r2SCAN predicts that Sr2ScAu3Sn4 (P-4m2) has an unsigned quadrupole coupling constant (QCC) of Sc of 6.88 MHz and a highest NQR transition frequency for Sc of 1.48 MHz. r2SCAN predicts that Y₂Pt₄AlSn₃ (P4̄m2) has a tin 5s occupation number per atom of 1.3, a normalized first moment of the occupied Sn 5s projected density of states about E_F of -8.42 eV, a tin 5p occupation number per atom of 2.8 and a normalized first moment of the occupied Sn 5p projected density of states about E_F of -3.77 eV. r2SCAN gives shandite-type Ni₃Pb₂Se₂ (R3̄m) a free-carrier plasma energy without interband screening of 2.33 eV, a lowest unscreened intraband plasma energy over electric-field directions of 2.07 eV, a lowest bulk plasmon energy of 15.11 eV, a solar absorptance of an opaque sample of 49 %, a T_lum (film thickness 10 nm) of 24 % and a hyperbolic bandwidth of 0.00 eV. r2SCAN gives YScGa₃ (Cmcm) a reflectance at a wavelength of 450 nm of 39 %, a reflectance at a wavelength of 550 nm of 45 %, a reflectance at a wavelength of 633 nm of 53 % and a reflectance at a wavelength of 650 nm of 54 %.